Computed values

- Hf2W3Mn (R-3m, no. 166), with the lattice vectors of Hf2Cr3Mn: DFT-PBEsol minimum optical phonon frequency ω_min at the Γ point (imaginary modes negative) 136.2 1/cm
- InAl3N2Sb2 (Cm): DFT-PBEsol enthalpy of formation -0.3 eV/atom